First-principles data

1. TlInF2 (Imma): vdW-DF-cx (remark: doubtful: the cell and its end members may not have kept one structure) mixing energy relative to TlF and InF in the P4/nmm structure 0.562 meV/atom